Simulation summary

Formula  Symmetry  Functional  Result  observed
Ag₃SbF₁₂  P1̄  HSE06  theoretical minimum direct band gap 1.80 eV; theoretical band gap including spin-orbit coupling 1.57 eV  -
stannite-type CuZn₂InS₄  -  HSE06  theoretical minimum direct band gap 2.05 eV; theoretical band gap including spin-orbit coupling 2.03 eV  -
spinel Y2MgS4  Fd-3m  HSE06  theoretical minimum direct band gap 2.78 eV; theoretical band gap including spin-orbit coupling 2.75 eV  Y2MgS4 (phase not stated): band gap 2.38 eV (monoclinic)
AgZnCoF₆  Cc  HSE06  theoretical minimum direct band gap 1.86 eV  -